Formula	Symmetry	Case	Theory	Remark	Result	experiment
C	Fd-3m	-3% biaxial strain in the (001) plane	LDA (VWN)	-	directional harmonic mean hole mass ⟨1/mh*⟩⁻¹ 0.332 m_e	unstrained C (diamond, Fd-3m): hole mass 0.75 m_e (298 K)
H12CrAs4Cl2I	C2/m	-	LAK	doubtful	directional harmonic mean hole mass ⟨1/mh*⟩⁻¹ 1.231 m_e	-
sphalerite (zinc sulphide)	-	+1.6% uniaxial strain along [001], other dimensions held	DFT-PBEsol	-	directional harmonic mean hole mass ⟨1/mh*⟩⁻¹ 0.352 m_e; strain energy 1.232 meV/atom; longitudinal stress in uniaxial tension (+) or compression (−) 1.695 GPa	unstrained ZnS (zincblende, F-43m): hole mass 0.59 m_e (300 K)
trigonal YGaP2	P3m1	-	PW91	-	directional harmonic mean hole mass ⟨1/mh*⟩⁻¹ 1.269 m_e	-
ScSbSeTe2	-	free-standing 2D crystal	DFT-r2SCAN	-	directional harmonic mean hole mass ⟨1/mh*⟩⁻¹ 0.252 m_e	-
WMo3O12	Pm	-	r²SCAN+rVV10	-	directional harmonic mean hole mass ⟨1/mh*⟩⁻¹ 1.729 m_e	-
monoclinic Sc5InN6	P2/m	-	WC	-	directional harmonic mean hole mass ⟨1/mh*⟩⁻¹ 0.440 m_e	-
A-type scandia	-	-	DFT-PBEsol	doubtful	directional harmonic mean hole mass ⟨1/mh*⟩⁻¹ 0.796 m_e	-